When the (100) face of Ni3Fe (I4/mmm) (5.2 Å thin film) is calculated with PBEsol, the γ_surf is 2.8 J/m2.